Calculated properties

[PBEsol] TiVN [#14]: computed band gap = 0.00 eV
[HSE06] Ag5ZnIn [#123], In-site Mg (MgIn), 1-in-4 replacement: density of states within about 0.4 eV of the Fermi level = 0.275 states/eV per atom
[PBEsol] NbMnAs [P-62m], (10-10) surface, 5.6 Å film (remark: not the ground state): mean distance to the nearest neighbour = 2.489 Å, distance between the film's outermost nuclei = 4.181 Å, shortest distance between two atoms = 2.444 Å
[r2SCAN+rVV10] KGeNO(100) surface [#29], 14.4 Å thick: surface energy = 1.07 J/m²
[PET-OMAD-S (machine-learned potential)] V4MnAl [#123], vanadium-site Ti (Ti_V) (next to 4 Al, 1 Mn and 9 V), 1-in-16 replacement (remark: doubtful: it relaxed to a cell whose proportions differ from the given one's by over 8%): substitution energy = -0.29 eV
[vdW-DF2] niobium metal (Nb) [#227], (111) face, 15.4 Å thick (remark: doubtful: it includes the strain energy of another functional's geometry): surface energy = 2.04 J/m² [experiment: Nb (Im-3m): mean surface energy = 2.1 J/m² (high temperature, printed temperature unit doubtful)]
[HSE06] ordered Mg0.75Zn0.25Se [#215], Se-site Sb (SbSe), 1-in-16 replacement: computed widest gap near the Fermi level = 1.816 eV, computed gap between filled and empty levels = 0.000 eV, net spin moment of the cell = 1 μB, largest spin moment on one atom = 0.290 μB
[r²SCAN] La5Ag2Sn [#140], La-site Y (YLa) (12-fold site), 1-in-20 replacement: density of states within about 0.4 eV of the Fermi level = 1.143 states/eV per atom